A complex of an arsenic substitutional on silicon and silicon on the carbon site in 4H-silicon carbide [P6$_3$mc] (4H polytype, charge 0, spin 1/2, on the hexagonal site of C and the quasi-cubic site of Si, about Cs symmetry, nucleus: C with 4 Si at 1.89 Å, 3.56 Å from the atom with the most spin, mean of 2 alike) was studied in HSE (remark: this charge is never the stable one), where its isotropic ¹³C hyperfine coupling constant equals 26.6 MHz, its axial component b of the carbon-13 hyperfine tensor (A∥ = a + 2b) equals 0.21 MHz, its ∫(ρ↑ − ρ↓) dV over the atom's Voronoi cell equals 0.006 electrons, its site-projected net spin of s character (PAW sphere) equals 0.004 electrons and its N$_p$↑ − N$_p$↓ in the atom's PAW sphere equals 0.001 electrons.